Simulation summary

titanium(II) bromide (TiBr2), sheet, with the lattice vectors of ZrBr2 | WC | calculated E_g 0.2 eV
CdHgZnTe3 (space group P3m1, #156) | WC | calculated E_g 0.0 eV
ordered Sn0.0625Ge0.0625Si0.875 (space group P-4m2, #115) | HSE06@PBE | calculated E_g 0.9 eV
MoNbTi2O8 (space group C2/m, #12), at p = 8 GPa | optB88-vdW | calculated E_g 0.0 eV